Pt₃ZrTeSe₇ (P3m1), at a pressure of 1 GPa by HSE06+D3(BJ) => computed energy band gap 0.00 eV
C₅FeO₅ (C2/c) by HSE06+D3 => computed energy band gap 4.90 eV
MnS₆F₂ (C2/m), -3.6% biaxial strain in (010), no Poisson relaxation by M11 => computed energy band gap 7.01 eV
Na3TeF (Pm-3m) by DSH => computed energy band gap 3.92 eV
BiSc₃O₆ (R3̄), at the lattice parameters of YSc₃O₆ by HSE06 hybrid DFT => computed energy band gap 4.11 eV
elpasolite Rb₂KYF₆ (Fm3̄m) by B3LYP => computed energy band gap 8.35 eV
AgAu₅P (P4/mmm) by DFT (PBEsol) => computed energy band gap 0.00 eV
CaLa2HfO6 (P-6m2) by HSE06 hybrid DFT => computed energy band gap 1.82 eV
C₂H₆Zn (P2₁/c), at the lattice parameters of C₂H₆Cd by rVV10 => computed energy band gap 3.94 eV
TaMoSi₃C₅ (P3m1) by optB88-vdW => computed energy band gap 0.00 eV
HfW2Se8 (P-3m1) by HSE06+D3(BJ) => computed energy band gap 0.87 eV
Sc₃Al₂N₅ (I4̄m2) by vdW-DF => computed energy band gap 2.15 eV
zinc-blende cadmium sulfide (F4̄3m), uniaxially strained by +1% along [110] by PBE0 => computed energy band gap 2.60 eV; vs experimental value: unstrained CdS (sphalerite, F-43m): band gap = 2.42 eV (298 K)
KRb₃Li₄Te₄ (I4mm) by HISS => computed energy band gap 3.44 eV
TiNb₃Ga₄ (Pmm2) by vdW-DF3-opt1 => computed energy band gap 0.00 eV
BaHfAs₂O₈ (P3̄m1) by HSE06 hybrid DFT => computed energy band gap 5.83 eV
CSe2 (Pa-3), at 6 GPa by r2SCAN+rVV10 => computed energy band gap 1.80 eV
Cu2BiScSe4 (I-42m) by r2SCAN meta-GGA => computed energy band gap 0.95 eV
Sn₄Se₃Te, freestanding sheet, biaxial strain ε∥ = +2.25% by HSE06 hybrid DFT => computed energy band gap 1.64 eV
CsGeTaS₅ (P1̄), at a pressure of 3 GPa by HSE06 hybrid DFT => computed energy band gap 1.47 eV; vs experimental value: CsGeTaS5 (triclinic) at ambient pressure: band gap = 1.99 eV
MgCd₅S₂Te₄ (P3m1) by HSE06 hybrid DFT => computed energy band gap 1.07 eV
C4H10O (P1), at 3 GPa by HSE06+D3(BJ) => computed energy band gap 8.04 eV
lutetium disilicide (I4₁/amd) by HSE06 hybrid DFT => computed energy band gap 0.00 eV
Pt₄AgPdGe₂ (Cm) by HSE06 hybrid DFT => computed energy band gap 0.00 eV
Li2TlGaSe4 (Ama2) by HSE06 hybrid DFT => computed energy band gap 0.86 eV
Ba₄Mo₂SO₇ (C2/m) by r2SCAN meta-GGA => computed energy band gap 0.00 eV
YCuGeS3 (P21/m) by HSE06 hybrid DFT => computed energy band gap 1.90 eV
Ni4AgCu (Amm2) by DFT (PBEsol) => computed energy band gap 0.00 eV
Cs₂K₂HfS₄ (C222) by DFT (PBEsol) => computed energy band gap 2.73 eV
NbRu5PtAl5 (I-4m2) by optB86b-vdW => computed energy band gap 0.00 eV
C₄H₆N₂S₂Sn (Pmmn) by DFT-LDA => computed energy band gap 3.76 eV
Mo2SSe3 (P3m1), -3% biaxial strain in the (0001) plane by GW (G0W0@PBE) => computed energy band gap 1.32 eV